Calculated properties

Compound, Space group, System, Functional, Remark, Result
K4ZnNiSe4, No. 12, -, SevenNet-l3i5 (machine-learned potential), -, elastic-constant Debye temperature T_D 201.7 K
ZrFe5, F-43m, at 5 GPa, CHGNet 0.3.0 (machine-learned potential), -, lowest zone-center optical phonon frequency (negative if imaginary) 92.37 1/cm
HfNiCu, I4mm, -, r²SCAN, without LO-TO splitting, maximum zone-center phonon frequency (no LO-TO splitting) 216 1/cm
Re3Ru5, P-6m2, -, MS2, doubtful: it includes the strain energy of another functional's geometry, E_f -0.06 eV atom⁻¹
CsSbTeO6, P312, -, MACE-MPA-0 (machine-learned potential), -, bulk elastic modulus 44 GPa
Cs5AuSOSe, No. 99, -, SevenNet-0 (machine-learned potential), -, E_f -0.94 eV atom⁻¹
AsTeBr, No. 186, -, rev-vdW-DF2, doubtful, c 12.77 Å
Li4HF3, No. 221, +2.25% shear deformation between [110] and [001], PBEsol+D3(BJ), -, mean clamped-ion dielectric constant 2.368; orientationally averaged refractive index in the long-wavelength limit 1.539
Mo3N, No. 167, -, HSE, -, calculated bandgap energy 0.00 eV
Nb3VP4, No. 156, using the Hf3VP4 cell parameters, GGA-PBEsol, -, lowest zone-center optical phonon frequency (negative if imaginary) 104.1 1/cm
W2Mo2S7Se, No. 156, -1.5% (0001) biaxial strain, GFN1-xTB (tight binding), doubtful: it relaxed to a cell whose proportions differ from the given one's by over 8%, V/N 17.1 Å^3/atom
Hf2Zr2Al3, No. 191, -, r²SCAN, -, density of states within about 0.2 eV of the Fermi energy 0.464 states/eV per atom
HfZrS2Te2, No. 8, "+2% (100) biaxial strain, out-of-plane dimension fixed", r²SCAN+D3(BJ), -, strain energy 7.666 meV/atom; direction-averaged in-plane stress σ_ip (positive for tension) 2.236 GPa
CdZn3S3Se, No. 160, -, LDA, -, E_f -0.78 eV atom⁻¹
TiMn2Ga, No. 225, -2.4% (001) biaxial strain, MGGAC, doubtful, net spin moment 1.25 μ_B/atom
Au2Al, No. 189, -, r²SCAN, -, V/N 16.6 Å^3/atom